crystal; system; method; d(N_ads–Rh_surf), shortest [Å]; adsorbate N–H bond length [Å]
NH2 on CO-precovered Rh(111) (9.9 CO/nm²); 1.01 nm² cell; rev-vdW-DF2; 2.05; 1.03